First-principles data

crystal, functional, shortest adsorbate-to-substrate Rh–Al bond distance [Å], d_min(Rh_ads-Rh_surf) [Å], shortest adsorbate-to-substrate C–Al bond distance [Å], shortest adsorbate-to-substrate C–Rh bond distance [Å], maximum Rh-C bond length within the adsorbate [Å], longest intra-adsorbate C-C bond length [Å]
Rh(cyclo[CCHCHCHCH])(CO)2 adsorbed on Al/Rh-terminated RhAl(110), rev-vdW-DF2, 2.40, 2.78, 2.32, 2.04, 2.06, 1.45